Computed values

Ba2CaO9Sn3 (P4/mmm, tetragonal) (fixed Ba2CaTi3O9 cell) was studied in DFT-PBE, where its theoretical band gap equals 2.13 eV. Within PET-OMAD-S (machine-learned potential), GePt2Ru2Si3 (Pm, monoclinic) is found to have a volume of 14.3 Å³/atom. MoS2Se2W (Pm, monoclinic) was studied in PBE+D3(BJ), where its lattice constant a equals 5.576 Å, its lattice constant b equals 3.219 Å, its lattice constant c equals 6.431 Å, its density equals 7.542 g/cm³, its mean distance to the nearest neighbour equals 2.445 Å and its β of the conventional cell equals 106.8 °. AlAsGeSe (P4/mmm, tetragonal) was studied in DFT-PBE, where its bulk modulus equals 70 GPa. Within PET-OMat-S (machine-learned potential), FeCoB2 (Amm2) is found to have a lowest optical phonon at the zone centre (negative if imaginary) of 218.6 cm⁻¹. Within DFT-PBE, ilmenite MgO3Sn is found to have a shear modulus (Hill average) of 73.25 GPa, a Young's modulus (Hill average) of 187.2 GPa, an elastic constant C11 of 271.0 GPa, an elastic constant C12 of 113.5 GPa and an elastic constant C13 of 72.97 GPa. Within PET-OMat-S (machine-learned potential), Sr2ZrNbO6 (P4/mmm) (remark: without LO-TO splitting) is found to have a highest zone-center phonon of 750 cm-1. F4KMnRb (I4mm, tetragonal) was studied in CHGNet 0.3.0+D3(BJ) (machine-learned potential), where its bulk modulus equals 43 GPa.